HSE06 predicts that monoclinic CdCl (#12) has a calculated minimum vertical gap between the valence and conduction bands of 3.02 eV.

PBEsol, from the optical spectrum gives tetragonal PdCu4Al2 (#139) (wavelength: 800, thickness: 10) a ħω_p (Drude) of 7.31 eV.

HSE06 predicts that tetragonal RaMoO4 (#141) has a calculated band gap of 5.48 eV.

r2SCAN+rVV10 gives tetragonal LuInTe (#129) (remark: the magnetic order is undecided) a net magnetization of 0.08 μB per atom.

r2SCAN predicts that trigonal Li4BaZn4 (#164) has a ρ of 3.86 g/cm3, a cohesive energy of 1.72 eV per atom and a DOS(E_F) of 0.446 per eV per atom.

Boltzmann equation in PET-MAD, on a structure that the potential relaxed and DFT didn't gives orthorhombic RbKSe3 (#36) (temperature: 300) a wave-like tunneling fraction of κ_L at room temperature from the Boltzmann transport equation with a machine learning potential of 20 %, a MLIP-BTE ratio of four-phonon to total scattering for heat-conducting modes at room temperature of 12 % and a κ-weighted median phonon MFP (MLIP, BTE, 300 K) of 8.5 nm.

r2SCAN+rVV10 gives orthorhombic LiLaSnSe4 (#40) a calculated band gap of 1.95 eV.

HSE06 predicts that orthorhombic LiCaAs (#62) has a calculated minimum vertical gap between the valence and conduction bands of 1.83 eV, a ρ of 3.29 g/cm3 and an energy relative to the most stable decomposition products of -81 meV per atom.

r2SCAN with independent particles and r2SCAN's gap, at long wavelengths predicts that tetragonal KAg2As (#129) (gap: own, wavelength: 589, thickness: 500) has a static refractive index in the independent-particle approximation of 3.01 and a long-wavelength birefringence in the independent-particle approximation of 0.606.

r2SCAN with the coupling to phonons predicts that Pt2HgCd (P4/mmm) has an electronic heat capacity coefficient γ_el (r2SCAN functional) of 3.04 mJ/(mol K²).

HSE06+D3 gives monoclinic ZrSe2S (#11) a calculated minimum vertical gap between the valence and conduction bands of 1.18 eV, a ρ of 5.48 g/cm3 and an energy relative to the most stable decomposition products of -13 meV per atom.

r2SCAN gives orthorhombic LiSrSb (#62) a static relative permittivity of 16.7.

HSE06 gives monoclinic BaLu2S4 (#10) a calculated minimum vertical gap between the valence and conduction bands of 2.33 eV.

PBEsol predicts that tetragonal BaPd2Pb2 (#129) has an atomic volume of 25.4 Å³/atom.

r2SCAN gives tetragonal BaC4O4 (#140) a r2SCAN-calculated ε_inf of 3.12.

r2SCAN gives zinc-blende CoO (F-43m) a highest magnetic moment on any atom of 2.28 Bohr magnetons, a saturation magnetic polarisation J_s of 0.00 T and an energy gain of the FM state over the most stable alternative spin configuration of -140 meV per magnetic atom. In experiments on CoO (rock salt, Fm-3m), the ordered moment is 3.8 μB (for Co).